Calculations on the barium calcium lead telluride Ba2CaPbTe4 (P2/m, #10) with LDA yield an average volume per atom of 35.8 Å^3/atom.
Calculations on Mg2Se3O (P21) (on the lattice of Mg2S3O) with PBEsol (remark: doubtful) yield a mean electronic dielectric constant ε∞ of 10.07 and a static refractive index n(0) averaged over directions of 3.174.
With PBEsol, we obtain for stannite Cu2HgSiTe4 (I-42m) (-0.8% uniaxial strain along [100]) (remark: without LO-TO splitting) a highest optical phonon frequency at Γ of 349 cm⁻¹.
With MACE-MPA-0 (machine-learned potential), we obtain for BaEu5Ca2Mg4 (I4/mmm) a bulk elastic modulus of 17 GPa.
With PBEsol, we obtain for Sr2Ru4Si2AsP (Amm2) (-3% uniaxial strain along [010]) an average volume per atom of 17.5 Å^3/atom.
Calculations on Pt3CuAl2 intermetallic (P3m1, #156) (+3.6% equibiaxial strain in (0001)) with PET-MAD-S 1.6 (machine-learned potential) yield a strain-induced change in total energy of 30.27 meV/atom and an average of the two in-plane principal stresses (tension taken as positive) of 8.187 GPa.
With rVV10, we obtain for PtS3Sn2Te3 (P3m1, #156) an average volume per atom of 26.1 Å^3/atom.
With r2SCAN, we obtain for the magnesium lead tin sulfide Mg2PbSnS4 (P2/m, #10) (remark: doubtful) a conduction-band effective mass of 0.33 m₀.
With PBEsol, we obtain for Cl2FeO2Sr2 (I4/mmm, #139) a transverse acoustic velocity vT in polycrystalline form of 2.810 km/s and an elastic-constant Debye temperature TD of 360.7 K.
Calculations on Y2Pt3CuAl2 intermetallic (P3m1, #156) with N12-SX yield a calculated bandgap energy of 0.00 eV.
Calculations on ordered Cd0.25Hg0.25Zn0.5Se (I-4, #82) with r2SCAN yield a conduction-band effective mass of 0.08 m₀.
With PBEsol, we obtain for Bi2O2Te (I4/mmm) (-0.8% biaxial strain in the (001) plane) a density of states within about 0.2 eV of the Fermi energy of 0.062 states/eV per atom, a strain-induced change in total energy of 1.402 meV/atom and an average of the two in-plane principal stresses (tension taken as positive) of -1.409 GPa.
With HSE06, we obtain for MoGeAs (P4/nmm) a calculated bandgap energy of 0.00 eV.
With r2SCAN, we obtain for Mo2RuNi (Cmmm) a density of states within about 0.2 eV of the Fermi energy of 0.723 states/eV per atom, a mean Fermi velocity ⟨vF⟩ of 4.495 10⁵ m/s, a direction-averaged Drude plasma frequency of 6.324 eV and a bulk resistivity × MFP, directional mean of 7.507 10⁻¹⁶ Ω m².
With r2SCAN+D3(BJ)+SOC, we obtain for ordered Zn0.5Hg0.5SnAs2 (I-4, #82) a calculated bandgap energy of 0.00 eV.
With HSE06, we obtain for the strontium scandium telluride SrSc2Te4 (P2/m, #10) a calculated bandgap energy of 0.96 eV.